Computed values

| formula | system | functional | remark | Fermi level position above the InP VBM where the stable charge state changes between +2 and 0 [eV] |
|---|---|---|---|---|
| oxygen vacancy near the interface between Al$_{2}$O$_{3}$ and In-terminated InP(001) | 0.1 Å into the amorphous Al2O3 from interface 1, the upper cation-terminated (001) face of InP against Al2O3, at a site bonded to 1 Al + 2 In | r2SCAN | one site in one model; includes a wider rearrangement of the stack; not converged with the cell's size; a lower structure may be missing; the same calculation in HSE06 missed its lab check | 0.11 |